Calculated properties

one NO molecule on free-standing graphene with a six-atom hole (one ring) by rev-vdW-DF2 on r2SCAN+rVV10 geometries (remark: r2SCAN+rVV10 missed its lab check on the few such cases measured; one such state, which may not be the lowest) -> reaction energy for dissociative chemisorption from the gas phase -8.50 eV
one Ar atom on free-standing graphene with a four-atom hole (one C and its three neighbours) by HSE06-D3(BJ) on r2SCAN+rVV10 geometries (remark: r2SCAN+rVV10 missed its lab check on the few such cases measured; partly strain, at r2SCAN+rVV10's lattice constant) -> ΔE (free gas → permeation TS) 4.92 eV